Calculated properties

According to r2SCAN+U, Ba2SrCr2O8 [P1] has a bulk over shear modulus of 2.45, a longitudinal sound speed of 4.95 km/s, a transverse sound speed of 2.55 km/s, a mean sound speed of 2.85 km/s, a Debye temperature of 343 K and a minimum lattice thermal conductivity of 0.91 W/(m K).
According to r2SCAN+rVV10, ScBaSe3 [C2/m] has a bulk over shear modulus of 2.00, a longitudinal sound speed of 3.64 km/s, a transverse sound speed of 1.99 km/s, a mean sound speed of 2.22 km/s, a Debye temperature of 215 K and a minimum lattice thermal conductivity of 0.45 W/(m K).
At the r²SCAN level, GaMgF5 [P2_12_12_1] shows a bulk over shear modulus of 1.92, a longitudinal sound speed of 5.58 km/s, a transverse sound speed of 3.09 km/s, a mean sound speed of 3.45 km/s, a Debye temperature of 459 K and a minimum lattice thermal conductivity of 1.3 W/(m K).
At the r²SCAN level, ordered PtGe0.5Si0.5 [P2_1/m] (remark: metallic, and in good metals electrons carry most of the heat) shows a bulk over shear modulus of 2.49, a longitudinal sound speed of 4.48 km/s, a transverse sound speed of 2.29 km/s, a mean sound speed of 2.57 km/s, a Debye temperature of 305 K and a minimum lattice thermal conductivity of 0.80 W/(m K).
According to r²SCAN, lanthanum yttrium oxide [C2] has a bulk over shear modulus of 2.56, a longitudinal sound speed of 5.98 km/s, a transverse sound speed of 3.03 km/s, a mean sound speed of 3.40 km/s, a Debye temperature of 396 K and a minimum lattice thermal conductivity of 1.0 W/(m K).
At the r2SCAN+rVV10 level, AgTeSe2 [Pmn2_1] (remark: metallic, and in good metals electrons carry most of the heat) shows a bulk over shear modulus of 2.38, a longitudinal sound speed of 2.74 km/s, a transverse sound speed of 1.42 km/s, a mean sound speed of 1.59 km/s, a Debye temperature of 159 K and a minimum lattice thermal conductivity of 0.35 W/(m K).
According to r²SCAN, AlZn3La3 [C2/m] (remark: metallic, and in good metals electrons carry most of the heat) has a bulk over shear modulus of 3.03, a longitudinal sound speed of 3.39 km/s, a transverse sound speed of 1.62 km/s, a mean sound speed of 1.83 km/s, a Debye temperature of 185 K and a minimum lattice thermal conductivity of 0.43 W/(m K).
At the r²SCAN level, Co5MnTi4 [P4/mmm] (remark: metallic, and in good metals electrons carry most of the heat) shows a bulk over shear modulus of 1.73, a longitudinal sound speed of 6.44 km/s, a transverse sound speed of 3.68 km/s, a mean sound speed of 4.09 km/s, a Debye temperature of 517 K and a minimum lattice thermal conductivity of 1.4 W/(m K).
According to r²SCAN, InTa4GeC2 [P-6m2] (remark: metallic, and in good metals electrons carry most of the heat) has a bulk over shear modulus of 2.08, a longitudinal sound speed of 5.03 km/s, a transverse sound speed of 2.72 km/s, a mean sound speed of 3.04 km/s, a Debye temperature of 368 K and a minimum lattice thermal conductivity of 0.96 W/(m K).
According to r²SCAN, Pt2Ge3 [Pnma] (remark: metallic, and in good metals electrons carry most of the heat) has a bulk over shear modulus of 2.10, a longitudinal sound speed of 4.38 km/s, a transverse sound speed of 2.37 km/s, a mean sound speed of 2.64 km/s, a Debye temperature of 302 K and a minimum lattice thermal conductivity of 0.75 W/(m K).
According to r2SCAN+rVV10, TiGeTe6 [C2/m] has a bulk over shear modulus of 1.60, a longitudinal sound speed of 2.72 km/s, a transverse sound speed of 1.59 km/s, a mean sound speed of 1.76 km/s, a Debye temperature of 169 K and a minimum lattice thermal conductivity of 0.34 W/(m K).
At the r²SCAN level, HfCu3Si2 [C2/m] (remark: metallic, and in good metals electrons carry most of the heat) shows a bulk over shear modulus of 2.49, a longitudinal sound speed of 5.25 km/s, a transverse sound speed of 2.69 km/s, a mean sound speed of 3.01 km/s, a Debye temperature of 374 K and a minimum lattice thermal conductivity of 1.0 W/(m K).
At the r2SCAN+rVV10 level, PS2 [C2] shows a bulk over shear modulus of 2.69, a longitudinal sound speed of 3.64 km/s, a transverse sound speed of 1.81 km/s, a mean sound speed of 2.04 km/s, a Debye temperature of 213 K and a minimum lattice thermal conductivity of 0.50 W/(m K).
According to r²SCAN, GaPtNiY [P6_3mc] (remark: metallic, and in good metals electrons carry most of the heat) has a bulk over shear modulus of 2.58, a longitudinal sound speed of 4.13 km/s, a transverse sound speed of 2.09 km/s, a mean sound speed of 2.34 km/s, a Debye temperature of 268 K and a minimum lattice thermal conductivity of 0.68 W/(m K).
According to r²SCAN, Al2Ca5P6 [Pbam] has a bulk over shear modulus of 1.42, a longitudinal sound speed of 6.90 km/s, a transverse sound speed of 4.16 km/s, a mean sound speed of 4.60 km/s, a Debye temperature of 489 K and a minimum lattice thermal conductivity of 1.1 W/(m K).
According to r2SCAN+rVV10, Sr2GaSnN [P21/m] has a bulk over shear modulus of 1.48, a longitudinal sound speed of 4.33 km/s, a transverse sound speed of 2.58 km/s, a mean sound speed of 2.86 km/s, a Debye temperature of 290 K and a minimum lattice thermal conductivity of 0.61 W/(m K).
At the r²SCAN level, Ca2Pd3Bi [R-3m] (remark: metallic, and in good metals electrons carry most of the heat) shows a bulk over shear modulus of 2.83, a longitudinal sound speed of 3.94 km/s, a transverse sound speed of 1.93 km/s, a mean sound speed of 2.17 km/s, a Debye temperature of 233 K and a minimum lattice thermal conductivity of 0.57 W/(m K).
According to r²SCAN, La6CrO12 [R-3] has a bulk over shear modulus of 2.58, a longitudinal sound speed of 5.67 km/s, a transverse sound speed of 2.86 km/s, a mean sound speed of 3.21 km/s, a Debye temperature of 382 K and a minimum lattice thermal conductivity of 1.0 W/(m K).
According to r²SCAN, Pd3Ca2As2 [C2/m] (remark: metallic, and in good metals electrons carry most of the heat) has a bulk over shear modulus of 2.77, a longitudinal sound speed of 4.23 km/s, a transverse sound speed of 2.09 km/s, a mean sound speed of 2.34 km/s, a Debye temperature of 261 K and a minimum lattice thermal conductivity of 0.65 W/(m K).
At the r2SCAN+U level, barium chromate(V) [Cc] shows a bulk over shear modulus of 2.26, a longitudinal sound speed of 4.89 km/s, a transverse sound speed of 2.58 km/s, a mean sound speed of 2.88 km/s, a Debye temperature of 343 K and a minimum lattice thermal conductivity of 0.89 W/(m K).
At the r²SCAN level, Ni4Ca2GeSi [P-3m1] (remark: metallic, and in good metals electrons carry most of the heat) shows a bulk over shear modulus of 2.02, a longitudinal sound speed of 5.30 km/s, a transverse sound speed of 2.90 km/s, a mean sound speed of 3.23 km/s, a Debye temperature of 374 K and a minimum lattice thermal conductivity of 0.93 W/(m K).
According to r²SCAN, InAuPt6 [P4/mmm] (remark: metallic, and in good metals electrons carry most of the heat) has a bulk over shear modulus of 4.73, a longitudinal sound speed of 3.90 km/s, a transverse sound speed of 1.59 km/s, a mean sound speed of 1.80 km/s, a Debye temperature of 212 K and a minimum lattice thermal conductivity of 0.62 W/(m K).
According to r²SCAN, Y2FeIr3 [R-3m] (remark: metallic, and in good metals electrons carry most of the heat) has a bulk over shear modulus of 2.42, a longitudinal sound speed of 4.64 km/s, a transverse sound speed of 2.40 km/s, a mean sound speed of 2.68 km/s, a Debye temperature of 308 K and a minimum lattice thermal conductivity of 0.78 W/(m K).
At the r²SCAN level, Al9Pt3Sr [R32] (remark: metallic, and in good metals electrons carry most of the heat) shows a bulk over shear modulus of 1.59, a longitudinal sound speed of 5.67 km/s, a transverse sound speed of 3.31 km/s, a mean sound speed of 3.67 km/s, a Debye temperature of 417 K and a minimum lattice thermal conductivity of 0.99 W/(m K).